DFT results

Calculations on a surface Si atom (bonded to F and 2 Si, and to C of the adsorbate; 1.4 Å below the adsorbate-free surface's top heavy atom) beside reacted CoCp(CO)2 (inserted into a surface Si-Si bond) on Si(100)-(2×1), with one F on each dimer atom (coverage 0.85 per nm²) with r2SCAN ΔSCF on r2SCAN+rVV10 geometries (remark: its lab check passed, but had no case like this; other products may be lower) yield a Si 2p3/2 core ionization energy (relative to the vacuum level of the surface with no adsorbate, calibrated using one experimental peak) of 106.62 eV, a Si 2p3/2 binding energy shift relative to the substrate peak of 1.08 eV, a Si 2p3/2 initial-state shift vs. the substrate line of 0.50 eV and a Si 2p3/2 final-state shift vs. the substrate line of 0.58 eV.